DFT results

- Fm-3m VH2(111) on Pnma Sr2Sn(100): r2SCAN+rVV10 closest atomic contact across the interface 2.52 angstrom, potential step due to the interface dipole 2.12 eV
- P4/mmm TiAl(101) on R3m MoS2(0001): r2SCAN+rVV10 closest atomic contact across the interface 2.42 angstrom, potential step due to the interface dipole -0.47 eV
- MoP2(010) [Cmc21] on a Rb2Se(111) [Fm-3m] substrate: r2SCAN+rVV10 closest atomic contact across the interface 3.35 angstrom, potential step due to the interface dipole 2.01 eV
- LaRh(010) [Cmcm] on an AgCuS(010) [Cmcm] substrate: r2SCAN+rVV10 closest atomic contact across the interface 2.39 angstrom, potential step due to the interface dipole -2.26 eV
- ThTe(100) [Pm-3m] on an InNbO4(110) [P2/c] substrate: r2SCAN+rVV10 closest atomic contact across the interface 2.18 angstrom, potential step due to the interface dipole 0.43 eV
- NbN(10-10) [P-6m2] on a TaN(10-10) [P-6m2] substrate: r2SCAN+rVV10 closest atomic contact across the interface 2.22 angstrom
- TiSi2(001) [Fddd] on a Ga2AsP(001) [P-4m2] [zincblende (100)] substrate: r2SCAN+rVV10 closest atomic contact across the interface 2.42 angstrom, potential step due to the interface dipole -0.58 eV
- Pm-3m ThRh3(110) on R-3 Ba2BiSbO6(11-20): r2SCAN+rVV10 closest atomic contact across the interface 2.13 angstrom, potential step due to the interface dipole 0.07 eV
- P42/mnm RuO2(100) on P3121 GeO2(10-11): r2SCAN+rVV10 closest atomic contact across the interface 1.79 angstrom
- TiSi(110) [Pnma] on a TeO2(100) [P41212] substrate: r2SCAN+rVV10 closest atomic contact across the interface 1.68 angstrom, potential step due to the interface dipole 0.39 eV
- Pt(111) [Fm-3m] on a Si2CN4(100) [Aea2] substrate: r2SCAN+rVV10 closest atomic contact across the interface 2.03 angstrom, potential step due to the interface dipole 0.23 eV
- LaAlO3(01-12) [R-3c] on a SrBi2Ta2O9(100) [Cmc21] substrate: r2SCAN+rVV10 closest atomic contact across the interface 2.13 angstrom
- Fm-3m Ni(100) on F-43m GaAs(100): r2SCAN+rVV10 closest atomic contact across the interface 2.26 angstrom, potential step due to the interface dipole -0.81 eV
- La(0001) [P63/mmc] on a RbTbSe2(0001) [R-3m] substrate: r2SCAN+rVV10 closest atomic contact across the interface 4.15 angstrom, potential step due to the interface dipole 1.57 eV
- PtIn2(110) [Fm-3m] on a ZnAs(010) [Pbca] substrate: r2SCAN+rVV10 closest atomic contact across the interface 2.51 angstrom, potential step due to the interface dipole -0.17 eV
- AuZn(110) [Pm-3m] on an InGaP2(112) [P-4m2] [zincblende (110)] substrate: r2SCAN+rVV10 closest atomic contact across the interface 2.36 angstrom, potential step due to the interface dipole 0.00 eV
- MnAl(101) [P4/mmm] on a SrMg2N2(10-11) [P-3m1] substrate: r2SCAN+rVV10 closest atomic contact across the interface 1.90 angstrom, potential step due to the interface dipole 1.98 eV
- C(100) [Fd-3m] on a SrSnO3(010) [Pnma] substrate: r2SCAN+rVV10 closest atomic contact across the interface 1.22 angstrom
- I41md TaAs(101) on Ia-3d Y3Al5O12(110): r2SCAN+rVV10 closest atomic contact across the interface 1.84 angstrom
- Dy(10-10) [P63/mmc] on a La2O3(01-11) [P-3m1] substrate: r2SCAN+rVV10 closest atomic contact across the interface 2.16 angstrom, potential step due to the interface dipole 1.85 eV
- LaSe(100) [Fm-3m] on an InGaZnO4(11-20) [R3m] substrate: r2SCAN+rVV10 closest atomic contact across the interface 2.10 angstrom, potential step due to the interface dipole -1.39 eV
- Fm-3m Ni(110) on P6/mmm Li3N(10-10): r2SCAN+rVV10 closest atomic contact across the interface 2.11 angstrom, potential step due to the interface dipole 2.79 eV
- Pm-3m LaPb3(110) on F-43m SiC(110): r2SCAN+rVV10 closest atomic contact across the interface 2.30 angstrom, potential step due to the interface dipole -1.34 eV
- NiGe(101) [Pnma] on an InSe(0001) [P63/mmc] substrate: r2SCAN+rVV10 closest atomic contact across the interface 2.36 angstrom, potential step due to the interface dipole -0.13 eV
- LaRh(010) [Cmcm] on a ZrO2(111) [P21/c] substrate: r2SCAN+rVV10 closest atomic contact across the interface 2.34 angstrom, potential step due to the interface dipole -0.84 eV
- AuSn4(010) [Ccce] on a BaTiO3(100) [P4mm] substrate: r2SCAN+rVV10 closest atomic contact across the interface 2.10 angstrom, potential step due to the interface dipole -0.13 eV
- TiAlN2(001) [P4/mmm] [rock salt (100)] on an InF3(01-12) [R-3c] substrate: r2SCAN+rVV10 closest atomic contact across the interface 1.74 angstrom, potential step due to the interface dipole -1.50 eV
- LiGa(111) [Fd-3m] on a WSe2(0001) [P63/mmc] substrate: r2SCAN+rVV10 closest atomic contact across the interface 2.54 angstrom, potential step due to the interface dipole -0.86 eV
- Ga2O3(100) [C2/m] on a Zn2SnO4(001) [Imma] [spinel (100)] substrate: r2SCAN+rVV10 closest atomic contact across the interface 1.92 angstrom
- SrSn(111) [Cmcm] on a CdZnTe2(100) [P-4m2] [zincblende (110)] substrate: r2SCAN+rVV10 closest atomic contact across the interface 2.79 angstrom, potential step due to the interface dipole -1.29 eV
- I41md TaAs(101) on R-3 CaSnF6(01-12): r2SCAN+rVV10 closest atomic contact across the interface 2.15 angstrom, potential step due to the interface dipole 0.05 eV
- Ru5Si3(110) [Pbam] on a V2MoO8(010) [Cmm2] substrate: r2SCAN+rVV10 closest atomic contact across the interface 1.71 angstrom, potential step due to the interface dipole -1.27 eV